Computed values

| compound | symmetry | system | theory | remark | result |
|---|---|---|---|---|---|
| ordered MgTe0.5Se0.5 | R3m, rhombohedral | K interstitial defect | r2SCAN+rVV10 | may include the filling of a band, with the framework broken | K binding energy (one added atom) -1.39 eV |
| 6H-Ba3CaRu2O9 | - | K interstitial defect | DFT-r2SCAN | - | K binding energy (one added atom) -2.03 eV; single-K insertion potential -2.03 V; volume occupied by a single inserted K atom 30.2 Å^3; net spin moment change of the simulation cell after inserting one potassium atom 1 μ_B |